Q: What does r²SCAN give for Sr2MnCrAsO3 in P4/nmm?
A: The bulk modulus B is 91 GPa.

Q: What does r²SCAN give for Co4MnO8 in P21/c?
A: The mass per unit volume is 6.25 g/cc, the formation energy ΔEcp relative to the most competing phases is 29 meV atom⁻¹ and the E_coh per atom is 4.91 eV per atom.

Q: What does r2SCAN+rVV10 give for SiSe in P-1?
A: The total magnetic moment per atom is 0.0 μ_B/atom.

Task: estimate the r2SCAN+rVV10 result for LaCo2As3 in Pbcm.
Answer: heat of formation -0.6 eV per atom

Q: What does r²SCAN give for MgW2MoN6 in P63/mmc?
A: The V/N is 10 Å3/atom.

Q: What does r²SCAN give for Zr3PbC2 MAX phase (spin-unpolarized)?
A: The shear modulus G is 96.5 GPa and the Young modulus is 237 GPa.

Q: What does r2SCAN+U give for AgCuRhTiO4 in P2/m?
A: The V/N is 13 Å3/atom.

Task: estimate the GGA-PBEsol result for YFeC in P4_2/mmc.
Answer: bulk modulus B 141 GPa

Task: estimate the r²SCAN result for Y3NiBS7 in P6_3.
Answer: calculated electronic band gap 1.5 eV

Task: estimate the r2SCAN+rVV10 result for the CaAuSb (10-12) surface in P6_3/mmc.
Answer: surface energy σ 0.7 J m⁻²

Task: estimate the r²SCAN result for Lu2Y2FeCo3C4 in P-4m2.
Answer: mass per unit volume 7.51 g/cc, formation energy ΔEcp relative to the most competing phases 31 meV atom⁻¹, E_coh per atom 5.88 eV per atom and Fermi-level density of states 0.43 per eV per atom

Task: estimate the r²SCAN result for the MgAlNbWN4 (11-20) surface in P3m1.
Answer: surface energy σ 2.9 J m⁻²

Q: What does r²SCAN give for LuMgCo2 in Pmma?
A: The V/N is 18 Å3/atom.

Task: estimate the r²SCAN result for Nb6WBi in P4/nmm.
Answer: shear modulus G 27 GPa and Young modulus 75 GPa

Task: estimate the r²SCAN result for the R8 Ge (01-12) surface in R-3.
Answer: electron work function 4.5 eV
Experiment gives Ge (diamond, Fd-3m) a work function of 5 eV.

Q: What does r²SCAN give for Pr3Lu3CrSbTe in P-6?
A: The bulk modulus B is 55 GPa.

Task: estimate the r²SCAN result for MgSc3GeN5 in Pm.
Answer: formation energy ΔEcp relative to the most competing phases 85 meV atom⁻¹, E_coh per atom 5.68 eV per atom and Fermi-level density of states 0.10 per eV per atom

Q: What does r²SCAN give for Mg3NbO5 in P-1?
A: The mass per unit volume is 4.19 g/cc, the formation energy ΔEcp relative to the most competing phases is 116 meV atom⁻¹ and the E_coh per atom is 5.69 eV per atom.

Task: estimate the HSE result for Pb2Ta2O7 in Cmc2_1.
Answer: calculated electronic band gap 4.0 eV

Q: What does r²SCAN give for HfFe2Si2 in Pbcm?
A: The maximum atomic magnetic moment μ_max is 2.12 μB, the μ_0M_s is 0.00 T, the Fermi-level spin polarization magnitude is 0.00 % and the energy of the lowest non-ferromagnetic order relative to the ferromagnetic state is -57 meV per magnetic atom.

Q: What does r2SCAN+U give for Fe3Ti2O8 in Cmc21?
A: The shear modulus G is 62 GPa and the Young modulus is 163 GPa.

Task: estimate the r2SCAN+U result for FeMoO3 in R-3.
Answer: bulk modulus B 164 GPa

Task: estimate the r²SCAN result for Ag2IrWO6 in C2.
Answer: V/N 14 Å3/atom

Q: What does r²SCAN give for La3MoAs5 in P6_3/m (remark: the magnetic order is undecided)?
A: The maximum atomic magnetic moment μ_max is 1.20 μB, the μ_0M_s is 0.10 T, the Fermi-level spin polarization magnitude is 31 % and the energy of the lowest non-ferromagnetic order relative to the ferromagnetic state is 2 meV per magnetic atom.

Task: estimate the r²SCAN result for HfWRu in P3m1.
Answer: heat of formation -0.4 eV per atom

Task: estimate the r²SCAN result for TiMn2Rh in P4mm.
Answer: total magnetic moment per atom 0.5 μ_B/atom

Task: estimate the r²SCAN result for Rb3K11(Se3)(PO4)4 in P1.
Answer: heat of formation -2.2 eV per atom

Q: What does r2SCAN+U give for CuCoInO4 in P-1?
A: The mass per unit volume is 6.40 g/cc and the formation energy ΔEcp relative to the most competing phases is 56 meV atom⁻¹.

Q: What does r²SCAN give for Ti3CrCo4Si4 in Pm?
A: The heat of formation is -0.7 eV per atom.

Task: estimate the r²SCAN result for Ba3H4 in P6_3/mcm (remark: the magnetic order is undecided).
Answer: maximum atomic magnetic moment μ_max 0.06 μB, μ_0M_s 0.11 T and Fermi-level spin polarization magnitude 50 %

Task: estimate the r²SCAN result for Ti6Cr6SnGe5 in P-62m.
Answer: shear modulus G 76 GPa and Young modulus 188 GPa

Q: What does r2SCAN+rVV10 give for the C5H4 (10-1) surface in P2_1/m?
A: The surface energy σ is 0.2 J m⁻².